DFT results

## tetragonal Cu3Pt2GaIr6S16 (I-42m)
hybrid DFT (HSE06) results
calculated minimum direct band gap: 1.34 eV
bandgap calculated with spin–orbit coupling (SOC): 1.38 eV
ρ_calc: 7.84 g cm⁻³
formation energy ΔE_cp relative to the most competing phases: 0 meV atom⁻¹

## trigonal Tl6Se2S (P31m)
HSE06+D3 results
calculated minimum direct band gap: 1.34 eV
bandgap calculated with spin–orbit coupling (SOC): 0.86 eV
ρ_calc: 8.93 g cm⁻³
formation energy ΔE_cp relative to the most competing phases: 10 meV atom⁻¹

## monoclinic CoF4 (P2_1/c)
r2SCAN+U results
calculated minimum direct band gap: 1.19 eV

## monoclinic V(AsO4)F (P2/c)
r2SCAN+U+rVV10 results
calculated minimum direct band gap: 1.54 eV

## monoclinic La2PNSe4 (P2_1/c)
r2SCAN+rVV10 results
calculated minimum direct band gap: 1.75 eV

## monoclinic Cu2Ta3NbO11 (C2/c)
hybrid DFT (HSE06) results
calculated minimum direct band gap: 2.64 eV

## triclinic PbCd5O2(OH)6F4 (P1)
hybrid DFT (HSE06) results
calculated minimum direct band gap: 2.40 eV
bandgap calculated with spin–orbit coupling (SOC): 2.39 eV

## PrScSiO5 (P-1)
DFT (r2SCAN) results
remark: 4f levels left out
calculated minimum direct band gap: 5.02 eV

## tetragonal CuAlN2 (I-42d)
hybrid DFT (HSE06) results
calculated minimum direct band gap: 0.72 eV

## trigonal ScCuZnP2 (P3m1)
hybrid DFT (HSE06) results
calculated minimum direct band gap: 1.09 eV

## rhombohedral ScAlO3 (R3c)
hybrid DFT (HSE06) results
calculated minimum direct band gap: 6.80 eV

## orthorhombic CdZn2TeSe2 (Cmc2_1)
hybrid DFT (HSE06) results
calculated minimum direct band gap: 2.04 eV

## K2SrTc2O5F2 (P21/m)
hybrid DFT (HSE06) results
calculated minimum direct band gap: 3.00 eV

## monoclinic Ag2NbSbO6 (C2)
hybrid DFT (HSE06) results
calculated minimum direct band gap: 2.55 eV

## tetragonal SrAg2F4 (P4/nmm)
hybrid DFT (HSE06) results
calculated minimum direct band gap: 2.60 eV
bandgap calculated with spin–orbit coupling (SOC): 2.40 eV

## orthorhombic Sr5GeAs2 (Pnma)
hybrid DFT (HSE06) results
calculated minimum direct band gap: 0.75 eV
ρ_calc: 4.14 g cm⁻³